HSE06-D3(BJ)//r2SCAN+rVV10 predicts that the reaction CCTBA → Co2(CO)5(C6H10)* + CO (CCTBA = dicobalt hexacarbonyl tert-butylacetylene) on methylated a-SiO<sub>2</sub> (SiOCH model) with 2.8 Si-CH<sub>3</sub> and 1.4 OH per nm² (lateral cell area: 1.45 nm²) (remark: r2SCAN+rVV10 missed its lab check on barriers; from a constrained structure, not a true saddle; one patch of a glass that a learned potential made; the slab may have a lower form) has an E<sub>a</sub> from the adsorbed state of 1.35 eV and a transition-state energy relative to the separated reactants of 0.50 eV.

RPBE//r2SCAN+rVV10 predicts that the reaction HfCp(NMe2)3 → Hf(C5H5)(NMe2)2* + NMe2* (HfCp(NMe2)3 = (cyclopentadienyl)tris(dimethylamido)hafnium) on Ru(0001)-(1×1)-H with H in fcc sites (lateral cell area: 1.01 nm²) (remark: r2SCAN+rVV10 missed its lab check on barriers; a lower, reacted state exists; an approximate top, which may be no true saddle; crowded by its periodic images) has an E<sub>a</sub> from the adsorbed state of 2.58 eV.

optB88-vdW//r2SCAN+rVV10 gives the reaction MoO2(acac)* + H2 → MoHO2* + Hacac on amorphous WO3 with 4.1 OH per nm² (a model of tungsten's native oxide), carrying the product of MoO2(acac)2 → MoO2(acac)* + acac* (lateral cell area: 1.46 nm²) (remark: not checked against measurements; one patch of a glass that a learned potential made; the precursor's own reaction is doubtful) an E<sub>a</sub> from the adsorbed state of 1.18 eV, a transition-state energy relative to the separated reactants of 1.07 eV and a ΔE<sub>rxn</sub> (separated reactants → adsorbed products) of 0.95 eV.

HSE06-D3(BJ)//r2SCAN+rVV10 gives the reaction SiMe3(NHSiMe3) → SiMe3* + NHSiMe3* (with one of the surface's OH pulled off it and onto the Si, so that the unit has no bond to the surface; SiMe3(NHSiMe3) = hexamethyldisilazane) on amorphous HfO<sub>2</sub> with 6.7 OH per 100 Å² of surface (lateral cell area: 1.19 nm²) (remark: r2SCAN+rVV10 missed its lab check on barriers; one patch of a glass that a learned potential made) an E<sub>a</sub> from the adsorbed state of 1.23 eV and a transition-state energy relative to the separated reactants of -0.10 eV.

ωB97M-V//r2SCAN+rVV10 gives the reaction Ru(EtCp)* + H2 → RuH* + EtCpH on β-Si3N4(0001) with 6.0 OH and 6.0 NH per nm², carrying the product of O-H* + Ru(EtCp)(NC4H4) → O-Ru(EtCp)* + pyrrole (lateral cell area: 1.50 nm²) (remark: not checked against measurements; a spin crossing wasn't calculated; the saddle may be that of another motion; the slab has a lower form) an E<sub>a</sub> from the adsorbed state of 4.76 eV and a transition-state energy relative to the separated reactants of 4.17 eV.

optB88-vdW//r2SCAN+rVV10 predicts that the reaction C4H7O2* + H2 → nPrCOOH + H* at a full inhibitor layer of butanoic acid (bound by nPrCOOH → C4H7O2* + ½ H2; 5.6 per nm²) on TiN (100), bare (lateral cell area: 1.78 nm²) (remark: r2SCAN+rVV10 missed its lab check on layers' densities and losses; other bonds change too) has an E<sub>a</sub> from the adsorbed state of 2.58 eV, a transition-state energy relative to the separated reactants of 2.50 eV, a ΔE<sub>rxn</sub> (separated reactants → adsorbed products) of 1.35 eV, a ΔE, separated reactants → separated products of 2.93 eV and a product desorption energy of 1.58 eV.

r2SCAN+rVV10 predicts that the reaction Hf(NEtMe)4 → Hf(NEtMe)3* + NEtMe* (with further changes of bonds; Hf(NEtMe)4 = tetrakis(ethylmethylamido)hafnium) on hydroxylated wz-ZnO(0001) slab with a bridging OH surface density of 5.6 nm⁻² (lateral cell area: 1.08 nm²) (remark: this method missed its lab check on barriers; crowded by its periodic images; includes a rearrangement of the surface; the polar slab has an unscreened field) has an E<sub>a</sub> from the adsorbed state of 0.64 eV.

HSE06-D3(BJ)//r2SCAN+rVV10 predicts that the reaction O-H* + Hf(MeCp)2Me(OMe) → O-Hf(MeCp)2Me* + MeOH (Hf(MeCp)2Me(OMe) = methoxo(methyl)bis(methylcyclopentadienyl)hafnium) on amorphous InGaZnO<sub>4</sub> with 6.9 OH per 100 Å² of surface (lateral cell area: 1.16 nm²) (remark: r2SCAN+rVV10 missed its lab check on barriers; one patch of a glass that a learned potential made; the slab has a lower form) has an E<sub>a</sub> from the adsorbed state of 0.56 eV and a transition-state energy relative to the separated reactants of -1.10 eV.

RPBE//r2SCAN+rVV10 gives the reaction RuO4 → RuO3* + O* on bare Cu(100) slab (lateral cell area: 1.01 nm²) (remark: r2SCAN+rVV10 missed its lab check on barriers; a higher saddle may lie on the way; the path was followed in a higher electronic state) an E<sub>a</sub> from the adsorbed state of 0.36 eV and a transition-state energy relative to the separated reactants of -0.87 eV.

r2SCAN+rVV10 predicts that the reaction C6H5S* + H2O → PhSH + OH* at a full inhibitor layer of benzenethiol (bound by PhSH → C6H5S* + ½ H2; 2.0 per nm²) on bare W(110) (1.48 nm² cell) (remark: this method missed its lab check on layers' densities and losses) has an E<sub>a</sub> from the adsorbed state of 1.05 eV, a transition-state energy relative to the separated reactants of 0.71 eV, a ΔE<sub>rxn</sub> (separated reactants → adsorbed products) of 0.48 eV, a ΔE, separated reactants → separated products of 3.61 eV, an energy of the separated products relative to the separated reactants, with surface annealing of 3.45 eV and a product desorption energy of 3.13 eV.

r2SCAN+rVV10 gives the reaction O-H* + Ru(tmm)(CO)3 → O-Ru(CO)3(tmm·H)* (Ru(tmm)(CO)3 = tricarbonyl(trimethylenemethane)ruthenium) at a full inhibitor layer of butylphosphonic acid (bound by BuPO3H2 + OH* → PC4H10O3* + H2O; 3.8 per nm²), less one molecule per cell, on disordered RuO<sub>2</sub> on Ru(0001) with an OH density of 3.8 nm⁻² (ruthenium native-oxide model) (lateral cell area: 1.57 nm²) (remark: not checked against measurements; a surface atom is drawn up, over an unknown barrier; from a constrained structure, not a true saddle; one patch of a glass that a learned potential made; the reference layer relaxed to a lower form) an E<sub>a</sub> from the adsorbed state of 3.66 eV.

HSE06-D3(BJ)//r2SCAN+rVV10 gives the reaction Si-H* + HfCp(NMe2)3 → Si-NMe2* + HfH(C5H5)(NMe2)2 (HfCp(NMe2)3 = (cyclopentadienyl)tris(dimethylamido)hafnium) on 2×1 reconstruction of the Si<sub>0.5</sub>Ge<sub>0.5</sub> (100) surface terminated with one hydrogen per dimerized atom (lateral cell area: 1.22 nm²) (remark: r2SCAN+rVV10 missed its lab check on barriers; one random arrangement of the alloy) an E<sub>a</sub> from the adsorbed state of 0.93 eV and a transition-state energy relative to the separated reactants of 0.10 eV.

rev-vdW-DF2//r2SCAN+rVV10 predicts that the reaction MoCl5 → MoCl4* + Cl* at a full inhibitor layer of bis(dimethylamino)dimethylsilane (bound by SiMe2(NMe2)2 + H* → SiC4H12N* + C2H7N; 2.0 per nm²) on amorphous MoO<sub>3</sub> with 4.1 × 10¹⁴ OH/cm² (model of Mo native oxide) (lateral cell area: 1.46 nm²) (remark: not checked against measurements; a structure isn't fully relaxed; an unconfirmed saddle; one patch of a glass that a learned potential made) has an E<sub>a</sub> from the adsorbed state of 0.10 eV.

rev-vdW-DF2//r2SCAN+rVV10 gives the reaction Si2H6 → SiH3* + SiH3* on clean Ge(100)-p(2×2) with buckled dimers (lateral cell area: 1.28 nm²) (remark: r2SCAN+rVV10 missed its lab check on barriers; a higher saddle may lie on the way; a lower path may exist; an unconfirmed saddle) an E<sub>a</sub> from the adsorbed state of 0.82 eV and a transition-state energy relative to the separated reactants of 0.35 eV.

HSE06-D3(BJ)//r2SCAN+rVV10 gives the reaction MoO2(acac)* + H2 → MoHO2* + Hacac on Cu2O(100) with 5.6 bridging OH per nm² (a model of copper's native oxide), carrying the product of O-H* + MoO2(acac)2 → O-MoO2(acac)* + Hacac (lateral cell area: 1.43 nm²) (remark: not checked against measurements; the precursor's own reaction is doubtful) an E<sub>a</sub> from the adsorbed state of 1.24 eV, a transition-state energy relative to the separated reactants of 1.10 eV, a ΔE<sub>rxn</sub> (separated reactants → adsorbed products) of 0.49 eV, a ΔE, separated reactants → separated products of 1.31 eV and a product desorption energy of 0.82 eV.

r2SCAN+rVV10 gives the reaction HfCp2Me2 → C12H15Hf* + H* (by C-H scission; HfCp2Me2 = bis(cyclopentadienyl)dimethylhafnium) on bare Co(0001) (0.84 nm² cell) (remark: this method missed its lab check on barriers; crowded by its periodic images) an E<sub>a</sub> from the adsorbed state of 0.35 eV and a transition-state energy relative to the separated reactants of -0.98 eV.

r2SCAN+rVV10 gives the reaction [C4H7O]* + MoF6 → F* + [C4H7O]MoF5* at a full inhibitor layer of butanal (bound by butanal → C4H7O* + ½ H2; 5.9 per nm²), less one molecule per cell, on bare Mo(110) slab (lateral cell area: 1.54 nm²) (remark: not checked against measurements; from a constrained structure, not a true saddle; the adsorbed precursor is ionized, so this holds only at about one per cell) an E<sub>a</sub> from the adsorbed state of 0.48 eV.

rev-vdW-DF2//r2SCAN+rVV10 predicts that the reaction HfCp(NMe2)3 → Hf(NMe2)3* + C5H5* (HfCp(NMe2)3 = (cyclopentadienyl)tris(dimethylamido)hafnium) on bare Pt(111) slab (lateral cell area: 1.07 nm²) (remark: r2SCAN+rVV10 missed its lab check on barriers; a lower path may exist; crowded by its periodic images; its electronic state is in doubt) has an E<sub>a</sub> from the adsorbed state of 1.15 eV and a transition-state energy relative to the separated reactants of -1.43 eV.

RPBE//r2SCAN+rVV10 predicts that the reaction Hf(OiPr)4 → C12H27HfO4* + H* (by C-H scission, with the H going to the surface's N; Hf(OiPr)4 = tetraisopropoxohafnium) on bare TaN(100) (cubic, distorted) (lateral cell area: 1.54 nm²) (remark: r2SCAN+rVV10 missed its lab check on barriers; a structure isn't fully relaxed; its electronic state is in doubt; the ideal slab's distortion is peculiar to this cell) has an E<sub>a</sub> from the adsorbed state of 1.48 eV and a transition-state energy relative to the separated reactants of 0.91 eV.

r2SCAN+rVV10 predicts that the reaction C2H5O* → C2H4O + H* at a full inhibitor layer of ethanol (bound by EtOH + OH* → C2H5O* + H2O; 5.7 per nm²) on wurtzite CoO(0001) with 5.7 bridging OH per nm² (a model of cobalt's native oxide) (1.40 nm² cell) (remark: this method missed its lab check on layers' densities and losses; an unconfirmed saddle; the saddle may be that of another motion) has an activation energy (E<sub>act</sub>) of 1.31 eV.

ωB97M-V//r2SCAN+rVV10 gives the reaction Hf(OtBu)4 → Hf(OtBu)3* + OtBu* (Hf(OtBu)4 = tetrakis(tert-butoxo)hafnium) on amorphous Al<sub>2</sub>O<sub>3</sub> with 7.2 × 10¹⁴ F atoms/cm² (lateral cell area: 2.22 nm²) (remark: r2SCAN+rVV10 missed its lab check on barriers; a higher saddle may lie on the way; an unconfirmed saddle; includes a rearrangement of the surface; one patch of a glass that a learned potential made; the slab has a lower form) an E<sub>a</sub> from the adsorbed state of 0.23 eV.

optB88-vdW//r2SCAN+rVV10 gives the reaction Mo(PhEt)(PhEt·H)* + H2 → MoH(PhEt)* + PhEt·H2 on amorphous Ta<sub>2</sub>O<sub>5</sub> at 4.7 OH·nm⁻² bearing the O-Mo(PhEt)(PhEt·H)* species left when Mo(PhEt)2 reacts with O-H* and the H goes onto one ethylbenzene ring (lateral cell area: 1.27 nm²) (remark: not checked against measurements; a lower path may exist; a structure isn't fully relaxed; includes a rearrangement of the surface; one patch of a glass that a learned potential made; the precursor's own reaction is doubtful; the reference surface isn't in its lowest form; the saddle may be that of another motion; the slab has a lower form; the surface rearranged as it relaxed) an E<sub>a</sub> from the adsorbed state of 1.01 eV.

r2SCAN+rVV10 predicts that the reaction Si-H* + Hf(NEtMe)4 → Si-NEtMe* + HfH(NEtMe)3 (Hf(NEtMe)4 = tetrakis(ethylmethylamido)hafnium) on 4H-SiC(0001), with one H on each top Si atom (1.56 nm² cell) (remark: this method missed its lab check on barriers; a lower path may exist; on the hexagonally stacked one of this polytype's two terraces) has an E<sub>a</sub> from the adsorbed state of 2.57 eV and a transition-state energy relative to the separated reactants of 1.92 eV.

r2SCAN+rVV10 gives the reaction MoO2Br* + H2 → MoHOBr(OH)* on amorphous TiO2 with 4.1 OH per nm², carrying the product of O-H* + MoO2Br2 → O-MoO2Br* + HBr (1.46 nm² cell) (remark: not checked against measurements; one patch of a glass that a learned potential made; the precursor's own reaction is doubtful) an E<sub>a</sub> from the adsorbed state of 1.49 eV, a transition-state energy relative to the separated reactants of 1.40 eV and a ΔE<sub>rxn</sub> (separated reactants → adsorbed products) of -0.08 eV.